First-principles data

We ran PET-OMat-S (machine-learned potential) on Cs4HfGeCl12 [R-3m] and found that its C44 is 4.11 GPa, its VRH Poisson's ratio is 0.288, its longitudinal sound speed in the polycrystalline material is 2.106 km s⁻¹, its speed of sound (shear waves, polycrystal) is 1.149 km s⁻¹ and its θ_D from the mean sound velocity is 118.1 K. We ran PET-OMat-S (machine-learned potential) on CoNi2Cu2 [No. 166] and found that its C44 is 60.39 GPa. We ran PET-OMat-S (machine-learned potential) on GaAlP2 [No. 160] (in the unit cell of GaAlAs2) and found that its C44 is 39.14 GPa, its VRH Poisson's ratio is 0.122, its longitudinal sound speed in the polycrystalline material is 5.986 km s⁻¹, its speed of sound (shear waves, polycrystal) is 3.927 km s⁻¹ and its θ_D from the mean sound velocity is 446.0 K. When Mo3Cr3Sn2 [R32] is calculated with PET-OMat-S (machine-learned potential), the C44 is 83.09 GPa, the VRH Poisson's ratio is 0.303, the longitudinal sound speed in the polycrystalline material is 5.038 km s⁻¹, the speed of sound (shear waves, polycrystal) is 2.679 km s⁻¹ and the θ_D from the mean sound velocity is 358.6 K. When Fe4Co3Pt [P4/mmm] is calculated with EAM (force field), the C44 is 133.9 GPa. We ran MACE-MPA-0 (machine-learned potential) on B2NP [P-4m2] (remark: doubtful: it relaxed to a cell whose proportions differ from the given one's by over 8%) and found that its C44 is 133.7 GPa, its VRH Poisson's ratio is 0.272, its Vickers hardness predicted by an empirical model is 13.50 GPa, its longitudinal sound speed in the polycrystalline material is 9.543 km s⁻¹, its speed of sound (shear waves, polycrystal) is 5.338 km s⁻¹ and its θ_D from the mean sound velocity is 856.5 K. We ran PET-MAD-S 1.6 (machine-learned potential) on NbWAl6 [No. 123] and found that its C44 is 94.57 GPa, its VRH Poisson's ratio is 0.234, its longitudinal sound speed in the polycrystalline material is 6.492 km s⁻¹, its speed of sound (shear waves, polycrystal) is 3.826 km s⁻¹ and its θ_D from the mean sound velocity is 509.0 K. We ran PET-OMat-S (machine-learned potential) on Ni6GaSi2 [No. 189] and found that its C44 is 91.68 GPa, its VRH Poisson's ratio is 0.324, its longitudinal sound speed in the polycrystalline material is 6.054 km s⁻¹, its speed of sound (shear waves, polycrystal) is 3.092 km s⁻¹ and its θ_D from the mean sound velocity is 459.6 K.